DFT results

Task: estimate the r2SCAN+rVV10 result for Na2Tl2OBr2 (I4/mmm).
Answer: E_f -1.24 eV/atom

Q: What does r2SCAN+rVV10 give for Ac2YRb3S6 (C2/m)?
A: The zz component of the Y electric-field-gradient tensor in its principal axis system is 1.46 ×10²¹ V/m², the EFG asymmetry parameter η at the Y site is 0.04, the zz component of the Ac electric-field-gradient tensor in its principal axis system is 17.3 ×10²¹ V/m² and the EFG asymmetry parameter η at the Ac site is 0.00.

Q: What does r²SCAN give for VNi2Al3 (P4/mmm)?
A: The V 3d partial density of states at the Fermi level per eV per V atom is 0.58, the Ni 3d partial density of states at the Fermi level per eV per Ni atom is 0.36 and the Al 3p partial density of states at the Fermi level per eV per Al atom is 0.17.

Q: What does r²SCAN give for manganese hexacyanoosmate(II) (Mn2Os(CN)6) (P-31m)?
A: The minimum C–N interatomic distance is 1.18 Å, the minimum Os–C interatomic distance is 2.00 Å and the minimum Mn–N interatomic distance is 2.24 Å.

Q: What does r2SCAN+rVV10 give for C7H7BF3KO (Pca21)?
A: The occupation n_2p per C atom is 2.9, the centre of gravity of the occupied C 2p states with respect to the top of the valence band is -4.45 eV, the occupation n_2p per O atom is 4.2, the centre of gravity of the occupied O 2p states with respect to the top of the valence band is -4.39 eV, the occupation n_2p per F atom is 5.5 and the centre of gravity of the occupied F 2p states with respect to the top of the valence band is -5.00 eV.

Task: estimate the r2SCAN+rVV10 result for C18H16BrNO2 (P-1).
Answer: density of states effective mass for electrons 6.1 m0, conduction-band effective DOS at room temperature 3.8e+20 per cm³, energy separation to the next conduction band 0.00 eV, mh* 20 m0, DOS effective mass m*_DOS (holes) 11 m0 and effective density of states for holes at room temperature 9.5e+20 per cm³

Q: What does r²SCAN give for W4Gd2O15 (P-1)?
A: The electron mass 11° off the a-axis is 4.8 m0 and the electron effective mass at 11° from the normal to the ac plane is 30 m0.

Q: What does r²SCAN give for AuPd3Fe (C2/c)?
A: The average Bader volume of Fe is 10.9 Å^3, the average Bader volume of Pd is 15.5 Å^3 and the average Bader volume of Au is 17.6 Å^3.

Task: estimate the r2SCAN + SOC result for TeSe3O (P1).
Answer: valence-band spin splitting Δv 73 meV, valence-band linear Rashba/Dresselhaus spin-splitting coefficient 0.35 eV Å and conduction-band spin splitting 110 meV

Task: estimate the r²SCAN result for In2ScY4 (R-3m).
Answer: zz component of the Sc electric-field-gradient tensor in its principal axis system -0.22 ×10²¹ V/m², EFG asymmetry parameter η at the Sc site 0.00, abs(CQ) for Sc 1.17 MHz, frequency of the uppermost Sc NQR line 0.250 MHz, zz component of the In electric-field-gradient tensor in its principal axis system 0.54 ×10²¹ V/m² and EFG asymmetry parameter η at the In site 0.00

Task: estimate the r²SCAN result for La2Ni4InGe3 (P-4m2).
Answer: mean atomic volume 17.8 Å³ per atom

Q: What does r²SCAN give for AgCu2Pd2Y (Imm2)?
A: The occupation n_4d per Y atom is 2.1, the Y 4d-band center vs. EF (occupied states) is -2.90 eV, the occupation n_4d per Pd atom is 9.4, the Pd 4d-band center vs. EF (occupied states) is -3.20 eV, the occupation n_3d per Cu atom is 9.7 and the Cu 3d-band center vs. EF (occupied states) is -2.93 eV.

Q: What does r²SCAN give for Sn3InAg4Ca2 (P-4m2)?
A: The zz component of the Ca electric-field-gradient tensor in its principal axis system is 1.26 ×10²¹ V/m², the EFG asymmetry parameter η at the Ca site is 0.27, the abs(CQ) for Ca is 1.25 MHz, the frequency of the uppermost Ca NQR line is 0.265 MHz, the zz component of the In electric-field-gradient tensor in its principal axis system is -5.50 ×10²¹ V/m² and the EFG asymmetry parameter η at the In site is 0.00.

Task: estimate the r²SCAN result for Rh5Ti4Ca (P4/mmm).
Answer: zz component of the Ca electric-field-gradient tensor in its principal axis system -5.13 ×10²¹ V/m², EFG asymmetry parameter η at the Ca site 0.00, abs(CQ) for Ca 5.06 MHz and frequency of the uppermost Ca NQR line 1.09 MHz

Task: estimate the r²SCAN result for CaAgAu3 (Cmcm).
Answer: interband contribution to ε2 at 0.5 eV 54, interband contribution to ε2 at 0.75 eV 57, interband contribution to ε2 at 1 eV 48, interband contribution to ε2 at 1.25 eV 28, interband contribution to ε2 at 1.5 eV 20 and interband contribution to ε2 at 2 eV 11

Q: What does r2SCAN+U give for CuMg2P2O8 (P-1)?
A: The Weiss constant θ is 3.7 K.

Q: What does r²SCAN give for SnPdCoTi (F-43m)?
A: The mean atomic volume is 15.5 Å³ per atom.

Task: estimate the r²SCAN result for NaGdSe2O8 (P-1).
Answer: saturation magnetization 0.50 T

Task: estimate the r2SCAN+rVV10 result for V2MnTe6 (C2/m).
Answer: mean atomic volume 26.1 Å³ per atom

Q: What does r²SCAN give for Ra2AcBiO6 (R-3)?
A: The mean atomic volume is 18.3 Å³ per atom.

Q: What does HSE06 give for InFeSr2O5 (Cmc21)?
A: The theoretical energy band gap is 4.17 eV.

Q: What does r2SCAN shifted to the HSE06 gap give for Ti6Ca2O11N2 (Cm)?
A: The n(0) is 2.30, the high-frequency dielectric constant ε∞ is 5.30, the n at 589 nm is 2.42, the birefringence Δn at long wavelengths is 0.241, the optical birefringence at 589 nm is 0.327 and the Abbe value is 13.

Q: What does HSE06 give for spinel CdTm2S4 (remark: 4f levels left out)?
A: The theoretical min. direct gap is 2.14 eV.
Experiment gives it a band gap of 2.4 eV (spinel).

Task: estimate the r²SCAN result for Y2Ag3 (I4/mmm).
Answer: average Bader charge of Y 1.63 e and average Bader charge of Ag -1.09 e

Task: estimate the r2SCAN+rVV10 result for Ac4N2S3 (Pnnm).
Answer: occupation n_6d per Ac atom 1.6, centre of gravity of the occupied Ac 6d states with respect to the top of the valence band -2.41 eV, occupation n_5f per Ac atom 0.4, centre of gravity of the occupied Ac 5f states with respect to the top of the valence band -2.18 eV, occupation n_2p per N atom 3.8 and centre of gravity of the occupied N 2p states with respect to the top of the valence band -0.92 eV

Task: estimate the r2SCAN+U result for CaFeSn2O6 (P42/nmc).
Answer: E_hull 6 meV atom⁻¹, volumetric mass density 6.03 g/cm^3 and formation energy with SOC -2.162 eV/atom

Q: What does r²SCAN give for Pd3LaP (Aea2)?
A: The plasma frequency is 2.07 eV, the root mean square (RMS) electron velocity on the Fermi surface is 4.25 ×10⁵ m/s, the λ × ρ0 is 55.0 ×10⁻¹⁶ Ω m², the minimum plasma frequency is 2.01 eV, the ħω_p (max) is 2.20 eV and the best-axis ρλ is 51.5 ×10⁻¹⁶ Ω m².

Q: What does r²SCAN give for ZrCuTlSeS2 (Cmcm)?
A: The me*[100] is 0.33 m0, the effective mass of electrons along the crystallographic c axis is 3.2 m0 and the electron effective mass along the b axis is 10 m0.

Q: What does r2SCAN+rVV10 give for CaSr2Ba3Te6 (C2/m)?
A: The E_f is -2.04 eV/atom.

Q: What does r²SCAN give for Au6Cu5Ni (Immm)?
A: The K0 is 162 GPa.

Task: estimate the r²SCAN result for cadmium hexafluorozirconate (CdZrF6) (Fm-3m).
Answer: conduction-band effective mass 0.72 m0

Q: What does r2SCAN+rVV10 give for SnHgLiI3 (P21/m)?
A: The mean atomic volume is 37.6 Å³ per atom.